According to r2SCAN meta-GGA, the (110) facet of orthorhombic Fe2 Hg1 Sc6 (Immm, No. 71) has a work function φ of 3.4 eV.
According to r2SCAN+rVV10, monoclinic Nd4Al2O9 (remark: 4f moments left out) has a magnetization M of 0.0 μB/atom.
According to r2SCAN meta-GGA, rock-salt scandium monosulphide (Fm-3m, No. 225) has a r2SCAN square-wire resistivity ρ (w = 8 nm, T = 300 K, any SOC correction included) of 38.2 uOhm cm, a τ_Drude (300 K, r2SCAN, SOC-corrected where applicable) of 3.4 fs, a ρph(77 K) from Ziman's resistivity formula of 5.37 uOhm cm, a bare plasma frequency from the r2SCAN functional, after any correction for spin-orbit effects of 6.70 eV, a (1/ρ)(dρ/dT) of the phonon-limited resistivity at room temperature in r2SCAN with any SOC correction of 0.358 % per K and a resistivity along the most resistive direction divided by that along the least resistive (r²SCAN, any spin-orbit correction included) of 1.00.
According to HSE06 hybrid DFT, LiNbO3-type magnesium metatitanate has a ΔHf of -3.1 eV per atom. Experiment gives MgTiO3 (R-3) a formation enthalpy of -1571.8 kJ/mol (298 K).
At the r2SCAN meta-GGA level, the (103) facet of tetragonal Al1 Cd4 Y5 (P4/mmm, No. 123) shows a surface formation energy of 1.2 J/m2.
According to r2SCAN+rVV10, HgCd4Te5 (R3m) has a r2SCAN phonon thermal conductivity in the a direction at room temperature from Boltzmann transport theory of 1.56 W/(m K), a component of the lattice thermal conductivity tensor along b at room temperature (DFT-r2SCAN, BTE) of 1.56 W/(m K), a c-axis lattice thermal conductivity at room temperature from the Boltzmann transport equation with r2SCAN of 1.03 W/(m K), a cutoff MFP giving half of the total lattice thermal conductivity at room temperature by the BTE with the r2SCAN meta-GGA of 26.0 nm, an average lattice thermal conductivity κL at room temperature without isotope scattering (Boltzmann transport equation, r2SCAN) of 1.39 W/(m K) and a 4ph scattering rate Γ_4ph normalised by the total rate for heat-carrying modes at room temperature (BTE with r2SCAN force constants) of 37.0 %.
At the DFT (PBEsol) level, monoclinic S2 Se2 Y3 (C2/m, No. 12) shows a phonon-limited electrical resistivity at room temperature in the lowest-resistivity direction of 32.99 uOhm cm, an electrical resistivity anisotropy ratio (max/min) of 1.43, a ρph(77 K) from Ziman's resistivity formula of 6.24 uOhm cm, a phonon-limited temperature coefficient of resistivity α (300 K) of 0.363 % per K, a Drude scattering time τ at room temperature of 11.3 fs and a plasma frequency (PBEsol) of 3.31 eV.
At the r2SCAN meta-GGA level, hexagonal Ge2 Ni3 Sr1 (P63/mmc, No. 194) shows a V/N of 17 Å^3/atom.